Calculated properties

We ran MACE-MPA-0 (machine-learned potential) on HfO6Sr2Ta (P4/mmm) (remark: without LO-TO splitting) and found that its maximum zone-center phonon frequency (no LO-TO splitting) is 681 1/cm. When GeSiO4 (P2) (-1.5% uniaxial strain along [001], other dimensions held) is calculated with r²SCAN (remark: without LO-TO splitting), the maximum zone-center phonon frequency (no LO-TO splitting) is 1118 1/cm. When AgAuCl6CsK (F-43m) is calculated with PET-OMAD-S (machine-learned potential) (remark: without LO-TO splitting), the maximum zone-center phonon frequency (no LO-TO splitting) is 276 1/cm. We ran EAM (force field) on hcp Ni (P63/mmc) (+1.5% biaxial strain parallel to (0001)) (remark: without LO-TO splitting) and found that its maximum zone-center phonon frequency (no LO-TO splitting) is 329 1/cm.